First-principles data

r2SCAN+rVV10 run on zinc- and hafnium-codoped wurtzite GaN, with 8.33% and 8.33% of cation sites occupied, respectively, (0001) film at -2% biaxial strain, one quasi-random Ga40Zn4Hf4N48 cell, uniform polarization reversal through the layered hexagonal structure (remark: not checked against measurements) finished: switching barrier = 558.0 meV per formula unit, energy of the reversed state relative to the start, with the dopants left in place = 2.5 meV per formula unit, spontaneous polarization (half the charge switched along c) = 136.8 μC/cm²
HSE06 on r2SCAN+rVV10 geometries run on calcium- and titanium-codoped wurtzite Al₀.₆₇Sc₀.₃₃N, with 4.17% and 4.17% of cation sites occupied, respectively, stress-free, one quasi-random Al28Sc16Ti2Ca2N48 cell, uniform polarization reversal through the layered hexagonal structure (remark: not checked against measurements; probably an upper bound) finished: switching barrier = 67.3 meV per formula unit
DFT (LDA) run on cation-codoped polar orthorhombic HfO₂ containing Ba (3.12% of cation sites) and Nb (6.25% of cation sites), stress-free, one quasi-random Hf29Nb2BaO64 cell, uniform polarization reversal through the tetragonal structure (remark: not checked against measurements) finished: switching barrier = 62.8 meV per formula unit, energy of the reversed state relative to the start, with the dopants left in place = -7.1 meV per formula unit, spontaneous polarization (half the charge switched along c) = 57.0 μC/cm²
DFT (LDA) run on o-Hf₀.₅Zr₀.₅O₂ (Pca2₁, polar) with 1.56% of O sites vacant and uncompensated, (111) film at +2% biaxial strain, one quasi-random Hf16Zr16O63 cell, uniform polarization reversal with oxygen crossing the cation planes, through Pbcm (remark: not checked against measurements) finished: switching barrier = 157.1 meV per formula unit, energy of the reversed state relative to the start, with the dopants left in place = -2.8 meV per formula unit, spontaneous polarization (half the charge switched along c) = 68.7 μC/cm²
DFT (r2SCAN) run on polar orthorhombic (Pca21) Hf₀.₅Zr₀.₅O₂ with Sr on 3.12% of the cation sites and compensating vacancies on 1.56% of the O sites, (111) film at +3% biaxial strain, one quasi-random Zr16Hf15SrO63 cell, uniform polarization reversal with the polar and spacer layers swapping roles (remark: not checked against measurements) finished: switching barrier = 33.1 meV per formula unit, energy of the reversed state relative to the start, with the dopants left in place = 6.2 meV per formula unit, spontaneous polarization (half the charge switched along c) = 37.4 μC/cm²
DFT (LDA) run on cation-codoped polar orthorhombic HfO₂ containing Sc (12.5% of cation sites) and W (6.25% of cation sites), stress-free, one quasi-random Hf26Sc4W2O64 cell, lowest unconstrained path found for polarization reversal in 32 formula units (remark: not checked against measurements) finished: switching barrier = 43.7 meV per formula unit
DFT-PBEsol run on polar orthorhombic (Pca21) HfO₂ with La on 12.5% of the cation sites and compensating vacancies on 3.12% of the O sites, (001) film at 0% biaxial strain, one quasi-random Hf28La4O62 cell, uniform polarization reversal with oxygen crossing the cation planes, through Pbcm (remark: not checked against measurements; includes an atom's hop to another site) finished: switching barrier = 180.6 meV per formula unit, energy of the reversed state relative to the start, with the dopants left in place = 50.7 meV per formula unit, spontaneous polarization (half the charge switched along c) = 74.3 μC/cm²
DFT (LDA) run on polar orthorhombic (Pca21) ZrO2 with Lu on 6.25% of the cation sites and compensating vacancies on 1.56% of the O sites, (001) film at 0% biaxial strain, one quasi-random Zr30Lu2O63 cell, lowest unconstrained path found for polarization reversal in 32 formula units (remark: not checked against measurements) finished: switching barrier = 24.3 meV per formula unit
HSE06 on r2SCAN+rVV10 geometries run on wurtzite Al0.67Sc0.33N with P on 4.17% of the anion sites, stress-free, one quasi-random Al32Sc16P2N46 cell, uniform polarization reversal through the layered hexagonal structure (remark: not checked against measurements) finished: switching barrier = 152.4 meV per formula unit
DFT (LDA) run on La,Ce-codoped polar orthorhombic (Pca2_1) Hf₀.₅Zr₀.₅O₂ with La on 6.25% and Ce on 3.12% of the cation sites and compensating vacancies on 1.56% of the O sites, stress-free, one quasi-random Zr15Hf14La2CeO63 cell, uniform polarization reversal through the tetragonal structure (remark: not checked against measurements; the tetragonal structure is distorted) finished: switching barrier = 40.6 meV per formula unit, energy of the reversed state relative to the start, with the dopants left in place = 32.3 meV per formula unit, spontaneous polarization (half the charge switched along c) = 46.6 μC/cm²
DFT (LDA) run on calcium- and zirconium-codoped wurtzite GaN, with 16.7% and 16.7% of cation sites occupied, respectively, (0001) film at +2% biaxial strain, one quasi-random Ga32Ca8Zr8N48 cell, lowest unconstrained path found for polarization reversal in 48 formula units (remark: not checked against measurements) finished: switching barrier = 72.1 meV per formula unit
DFT-PBEsol run on polar orthorhombic (Pca21) HfO₂ with Mg on 6.25% of the cation sites and compensating vacancies on 3.12% of the O sites, (111) film at 0% biaxial strain, one quasi-random Hf30Mg2O62 cell, uniform polarization reversal with the polar and spacer layers swapping roles (remark: not checked against measurements; another path to the same state is lower) finished: switching barrier = 88.7 meV per formula unit
DFT-PBEsol run on polar orthorhombic (Pca21) HfO2 with Sn on 6.25% of the cation sites, (111) film at -2% biaxial strain, one quasi-random Hf30Sn2O64 cell, lowest unconstrained path found for polarization reversal in 32 formula units (remark: not checked against measurements) finished: switching barrier = 26.1 meV per formula unit
DFT (LDA) run on Y,Gd-codoped polar orthorhombic (Pca2_1) ZrO₂ with Y on 3.12% and Gd on 3.12% of the cation sites and compensating vacancies on 1.56% of the O sites, stress-free, one quasi-random Zr30YGdO63 cell, uniform polarization reversal with oxygen crossing the cation planes, through Pbcm (remark: not checked against measurements) finished: switching barrier = 132.1 meV per formula unit, energy of the reversed state relative to the start, with the dopants left in place = 2.2 meV per formula unit, spontaneous polarization (half the charge switched along c) = 66.6 μC/cm²
DFT-PBEsol run on zinc- and silicon-codoped wurtzite GaN, with 16.7% and 16.7% of cation sites occupied, respectively, (0001) film at +2% biaxial strain, one quasi-random Ga32Zn8Si8N48 cell, uniform polarization reversal through the layered hexagonal structure (remark: not checked against measurements) finished: switching barrier = 449.0 meV per formula unit, energy of the reversed state relative to the start, with the dopants left in place = 1.4 meV per formula unit, spontaneous polarization (half the charge switched along c) = 129.5 μC/cm²
DFT (LDA) run on cation-codoped polar orthorhombic Hf₀.₅Zr₀.₅O₂ containing Y (6.25% of cation sites) and Ta (6.25% of cation sites), (001) film at -2% biaxial strain, one quasi-random Hf14Zr14Y2Ta2O64 cell, uniform polarization reversal through the tetragonal structure (remark: not checked against measurements) finished: switching barrier = 45.3 meV per formula unit, energy of the reversed state relative to the start, with the dopants left in place = -4.6 meV per formula unit, spontaneous polarization (half the charge switched along c) = 60.8 μC/cm²
HSE06 on r2SCAN+rVV10 geometries run on magnesium- and molybdenum-codoped wurtzite AlN, with 6.25% and 2.08% of cation sites occupied, respectively, stress-free, one quasi-random Al44Mg3MoN48 cell, uniform polarization reversal through the layered hexagonal structure (remark: not checked against measurements) finished: switching barrier = 178.5 meV per formula unit
r2SCAN+rVV10 run on Ce-doped polar orthorhombic Hf₀.₅Zr₀.₅O₂ (Pca2₁) with Ce on 12.5% of cation sites, (001) film at 0% biaxial strain, one quasi-random Hf14Zr14Ce4O64 cell, uniform polarization reversal with oxygen crossing the cation planes, through Pbcm (remark: not checked against measurements) finished: switching barrier = 147.4 meV per formula unit, energy of the reversed state relative to the start, with the dopants left in place = 0.0 meV per formula unit, spontaneous polarization (half the charge switched along c) = 71.0 μC/cm²
DFT (LDA) run on lithium- and tantalum-codoped wurtzite GaN, with 8.33% and 8.33% of cation sites occupied, respectively, stress-free, one quasi-random Ga40Li4Ta4N48 cell, lowest unconstrained path found for polarization reversal in 48 formula units (remark: not checked against measurements) finished: switching barrier = 84.4 meV per formula unit
DFT-PBEsol run on wz-ZnO with a cation-site Cd concentration of 25%, (0001) film at +3% biaxial strain, one quasi-random Zn36Cd12O48 cell, lowest unconstrained path found for polarization reversal in 48 formula units (remark: not checked against measurements) finished: switching barrier = 40.2 meV per formula unit
DFT-PBEsol run on wurtzite GaN with Li on 8.33% of the cation sites and Hf on 16.7% of the cation sites, stress-free, one quasi-random Ga36Hf8Li4N48 cell, uniform polarization reversal through the layered hexagonal structure (remark: not checked against measurements) finished: switching barrier = 245.3 meV per formula unit, energy of the reversed state relative to the start, with the dopants left in place = 2.2 meV per formula unit, spontaneous polarization (half the charge switched along c) = 123.6 μC/cm²
DFT-PBEsol run on polar orthorhombic (Pca21) Hf₀.₅Zr₀.₅O₂ with Ca on 6.25% of the cation sites and compensating vacancies on 3.12% of the O sites, (111) film at -2% biaxial strain, one quasi-random Hf15Zr15Ca2O62 cell, lowest unconstrained path found for polarization reversal in 32 formula units (remark: not checked against measurements) finished: switching barrier = 19.9 meV per formula unit
DFT (LDA) run on polar orthorhombic (Pca21) HfO2 with Ag on 6.25% of the cation sites and compensating vacancies on 4.69% of the O sites, stress-free, one quasi-random Hf30Ag2O61 cell, lowest unconstrained path found for polarization reversal in 32 formula units (remark: not checked against measurements) finished: switching barrier = 17.6 meV per formula unit
DFT (r2SCAN) run on calcium- and hafnium-codoped wurtzite AlN, with 8.33% and 8.33% of cation sites occupied, respectively, (0001) film at -3% biaxial strain, one quasi-random Al40Ca4Hf4N48 cell, lowest unconstrained path found for polarization reversal in 48 formula units (remark: not checked against measurements) finished: switching barrier = 86.1 meV per formula unit
DFT (LDA) run on polar orthorhombic Hf₀.₅Zr₀.₅O₂ (space group Pca2₁), (011) film at -3% biaxial strain, one quasi-random Hf16Zr16O64 cell, lowest unconstrained path found for polarization reversal in 32 formula units (remark: not checked against measurements; the path passes a structure below both polar states) finished: switching barrier = 4.5 meV per formula unit
DFT (r2SCAN) run on wurtzite ZnO with Li on 4.17% of the cation sites and B on 4.17% of the cation sites, stress-free, one quasi-random Zn44Li2B2O48 cell, lowest unconstrained path found for polarization reversal in 48 formula units (remark: not checked against measurements) finished: switching barrier = 57.0 meV per formula unit
DFT (r2SCAN) run on calcium- and hafnium-codoped wurtzite GaN, with 8.33% and 8.33% of cation sites occupied, respectively, (0001) film at 0% biaxial strain, one quasi-random Ga40Ca4Hf4N48 cell, uniform polarization reversal through the layered hexagonal structure (remark: not checked against measurements) finished: switching barrier = 437.3 meV per formula unit, energy of the reversed state relative to the start, with the dopants left in place = 13.3 meV per formula unit, spontaneous polarization (half the charge switched along c) = 123.2 μC/cm²
DFT-PBEsol run on polar orthorhombic (Pca21) Hf0.5Zr0.5O2 with Zn on 3.12% of the cation sites and compensating vacancies on 1.56% of the O sites, (111) film at +2% biaxial strain, one quasi-random Zr16Hf15ZnO63 cell, lowest unconstrained path found for polarization reversal in 32 formula units (remark: not checked against measurements) finished: switching barrier = 20.3 meV per formula unit
r2SCAN+rVV10 run on cation-codoped polar orthorhombic HfO₂ containing Sr (6.25% of cation sites) and Ta (12.5% of cation sites), stress-free, one quasi-random Hf26Ta4Sr2O64 cell, uniform polarization reversal through the tetragonal structure (remark: not checked against measurements) finished: switching barrier = 60.6 meV per formula unit, energy of the reversed state relative to the start, with the dopants left in place = -17.1 meV per formula unit, spontaneous polarization (half the charge switched along c) = 50.9 μC/cm²
r2SCAN+rVV10 run on polar orthorhombic (Pca21) Hf0.5Zr0.5O2 with La on 3.12% of the cation sites and P on 3.12% of the cation sites, stress-free, one quasi-random Hf15Zr15LaPO64 cell, uniform polarization reversal with the polar and spacer layers swapping roles (remark: not checked against measurements) finished: switching barrier = 58.7 meV per formula unit, energy of the reversed state relative to the start, with the dopants left in place = 29.6 meV per formula unit, spontaneous polarization (half the charge switched along c) = 47.5 μC/cm²
r2SCAN+rVV10 run on wurtzite-type AlN containing Si at 6.25% of cation sites and charge-balancing cation vacancies at 2.08% of cation sites, (0001) film at -2% biaxial strain, one quasi-random Al44Si3N48 cell, uniform polarization reversal through the layered hexagonal structure (remark: not checked against measurements) finished: switching barrier = 557.7 meV per formula unit, energy of the reversed state relative to the start, with the dopants left in place = -0.2 meV per formula unit, spontaneous polarization (half the charge switched along c) = 146.4 μC/cm²
r2SCAN+rVV10 run on polar orthorhombic (Pca21) ZrO2 with Sc on 6.25% of the cation sites and W on 3.12% of the cation sites, stress-free, one quasi-random Zr29Sc2WO64 cell, uniform polarization reversal with the polar and spacer layers swapping roles (remark: not checked against measurements; the band's highest image may be no saddle; another path to the same state is lower) finished: switching barrier = 90.6 meV per formula unit